First-principles data

an additional Cl atom in a-Ru80P20 (single cell, most stable site, Ru neighbors at 2.34, 2.37, 2.40, 2.54, 2.62, 2.98 Å) was studied in r2SCAN (remark: a most stable site has a host atom moved to another place, and a lower one may have been missed; a learned potential made the glass), where its vibration frequency of the softest of the three chlorine modes in a static host equals 184 cm-1, its frequency of the second-lowest of the three chlorine vibrational modes with the host held fixed equals 261 cm-1 and its vibrational frequency ν_max of Cl (highest of 3 modes, fixed host) equals 298 cm-1.

the transition state for diffusion of Cl into the Si/Ti-terminated C54-TiSi2(131) surface (axes a < b < c, 1.4 Cl atoms/nm², between its most stable site on the surface and that 2.15 to 4.3 Å deep) was studied in rev-vdW-DF2 (remark: rough, as the saddle is mainly a motion of other atoms; the saddle leads to a state with a displaced host atom), where its vibrational wavenumber of Cl in the frozen host (lower of two modes normal to the path) equals 190 cm-1 and its higher frequency of the two Cl modes orthogonal to the reaction coordinate in a rigid host equals 366 cm-1.

Within rev-vdW-DF2, Cl_i in the subsurface of the TiN(100) face (areal chlorine concentration 1.4 nm⁻², lowest-energy configuration with the atom 2.15–4.3 Å below the surface) is found to have a lowest of three vibrational eigenfrequencies with only the Cl atom free to move of 393 cm-1, a vibrational wavenumber of Cl in the frozen host (intermediate mode of three) of 397 cm-1 and a vibrational wavenumber of Cl in the frozen host (highest of its three modes) of 547 cm-1.

Within rev-vdW-DF2, the Cl adatom on Mo(100) (Cl at its most stable site, 1.3 atoms/nm²) is found to have a lowest of three vibrational eigenfrequencies with only the Cl atom free to move of 58 cm-1, a vibrational wavenumber of Cl in the frozen host (intermediate mode of three) of 125 cm-1 and a vibrational wavenumber of Cl in the frozen host (highest of its three modes) of 253 cm-1.